1. low-cristobalite SiO2(101) (single-silanol coverage: 4.9 nm⁻²), band of the torsion of OH bonded to Si (one mode per cell) at the reacting site after the step Zn-O-H* + Hf(NMe2)4 → Zn-O-Hf(NMe2)3* + HNMe2 (earlier: ZnMe2 binds at O-H and loses Me as CH4, then H2O replaces the grafted group's Me with OH, releasing CH4), cell area 1.6 nm²: rev-vdW-DF2 (remark: not checked against measurements; the product may have lower forms) infrared intensity (per cell, field normal to the surface) 16 km/mol